formula	case	method	C2H4-W-O angle [degrees]	minimum bond angle θ(Cl–W–Cl) [°]	θ_max(Cl–W–Cl) [°]	min ∠Cl-W-O [°]	largest chlorine–tungsten–oxygen bond angle [°]
gaseous WOCl4(C2H4)⁻	doublet, anion of: tetrachloro(ethylene)oxotungsten	ωB97X-D3(BJ)	180	87	159	101	104